* AsO3Sr (Cm): r²SCAN average electron effective mass 1.40 m_e
* AlCuSe4Zn2 (I-42m): r²SCAN average electron effective mass 0.15 m_e
* Ag2BiRb4Sb (Amm2): r2SCAN+rVV10 average electron effective mass 0.30 m_e
* CsO8PrSe2 (P-3): r²SCAN average electron effective mass 0.63 m_e
* Cl6Cs2LuRb (Fm-3m): r2SCAN+rVV10 average electron effective mass 0.43 m_e
* BaMoSbO6 (P312): r2SCAN+U average electron effective mass 9.80 m_e
* GaH2P3O10 (P21/c): r²SCAN average electron effective mass 0.55 m_e
* MgMn8O30Si10 (P1): r2SCAN+U average electron effective mass 15.00 m_e